DFT results

PBE0-D3(BJ)//ωB97X-D3(BJ) gives Br⁺ fragment ion production via e⁻ + SiH2Br → SiH2 + Br⁺ + 2e⁻ in the gas phase (remark: not checked against measurements) a reaction threshold energy from thermochemistry at 0 K of 14.98 eV. CCSD(T)//ωB97X-D3(BJ) predicts that the gas-phase dissociative ionization e⁻ + BH2(NHMe) → BH2 + NHMe⁺ (rearranged) + 2 e⁻ (remark: not checked against measurements) has a reaction threshold energy from thermochemistry at 0 K of 11.81 eV. PBE0-D3(BJ)//ωB97X-D3(BJ) gives the gas-phase ion-pair formation e⁻ + WCl2Br → WCl2⁺ + Br⁻ + e⁻ (remark: not checked against measurements) a reaction threshold energy from thermochemistry at 0 K of 8.58 eV. CCSD(T)//ωB97X-D3(BJ) predicts that the production of CF3⁻ plus CF3O by dissociative attachment of a free electron to vapor-phase CF3OCF3 (parent molecule: bis(trifluoromethyl) ether) (remark: not checked against measurements) has a reaction threshold energy from thermochemistry at 0 K of 2.82 eV.